orthorhombic La4Y2SbP3 (Amm2) by vdW-DF-cx (remark: doubtful: it includes the strain energy of another functional's geometry) → energy of mixing from La2YSb2 and La2YP2 in the P4/mbm structure 22.45 meV/atom